DFT results

Hf$_{2}$BC (Cmcm)
functional: r²SCAN
mass per unit volume: 12.28 g/cm3
energy above the convex hull of competing phases: 45 meV atom⁻¹
cohesive energy E$_{c}$: 7.57 eV/atom
electronic DOS g(E$_{F}$): 0.27 per eV per atom

KSbBr4 (Pnna)
functional: r2SCAN+rVV10
mass per unit volume: 3.88 g/cm3
energy above the convex hull of competing phases: 24 meV atom⁻¹
cohesive energy E$_{c}$: 2.71 eV/atom

filled skutterudite Os$_{4}$ThP$_{12}$
functional: r²SCAN
mass per unit volume: 8.52 g/cm3
energy above the convex hull of competing phases: -29 meV atom⁻¹
cohesive energy E$_{c}$: 5.38 eV/atom

phosphoric anhydride (P$_{4}$O$_{10}$) (R3c)
functional: r²SCAN
mass per unit volume: 1.95 g/cm3
cohesive energy E$_{c}$: 5.07 eV/atom
observed: density = 2.3 g/cm³ (H-form), cohesive energy = 4.9512 eV per atom (hexagonal, 0 K)

SnLu$_{2}$C MAX phase
functional: r²SCAN
mass per unit volume: 9.73 g/cm3
energy above the convex hull of competing phases: -55 meV atom⁻¹
cohesive energy E$_{c}$: 5.60 eV/atom
electronic DOS g(E$_{F}$): 0.29 per eV per atom

SrTl$_{2}$Sb$_{2}$Se$_{5}$ (R3m)
functional: r²SCAN
mass per unit volume: 6.31 g/cm3
cohesive energy E$_{c}$: 3.11 eV/atom

hexagonal nickel monotelluride
functional: r2SCAN+rVV10
mass per unit volume: 8.59 g/cm3
energy above the convex hull of competing phases: 35 meV atom⁻¹
cohesive energy E$_{c}$: 3.88 eV/atom
electronic DOS g(E$_{F}$): 0.65 per eV per atom
observed: density = 8.47 g/cm³ (imgreite, calculated from X-ray cell), cohesive energy = 660 kJ/mol (heats of formation)

MoO3 (Cc)
functional: r2SCAN+rVV10
mass per unit volume: 3.77 g/cm3
energy above the convex hull of competing phases: 33 meV atom⁻¹
cohesive energy E$_{c}$: 5.70 eV/atom
observed: MoO3 (Pnma): density = 4.696 g/cm³ (299 K); MoO3 (rhombic, Pnma): cohesive energy = 5.5367 eV per atom (0 K)

CuY$_{2}$KS$_{4}$ (Cmcm)
functional: r²SCAN
mass per unit volume: 3.73 g/cm3
energy above the convex hull of competing phases: -23 meV atom⁻¹
cohesive energy E$_{c}$: 5.03 eV/atom

Ba3N2 (R-3c)
functional: r2SCAN+rVV10
mass per unit volume: 5.63 g/cm3
cohesive energy E$_{c}$: 3.82 eV/atom
observed: Ba3N2 (phase not stated): density = 4.8 g/cm³ (298 K)

Ca6N (P-3m1)
functional: BEEF-vdW
mass per unit volume: 1.78 g/cm3
electronic DOS g(E$_{F}$): 0.96 per eV per atom

Ni$_{2}$YCaAs$_{2}$ (P6$_{3}$/mmc)
functional: r²SCAN
mass per unit volume: 5.85 g/cm3
energy above the convex hull of competing phases: 8 meV atom⁻¹
cohesive energy E$_{c}$: 4.59 eV/atom
electronic DOS g(E$_{F}$): 0.33 per eV per atom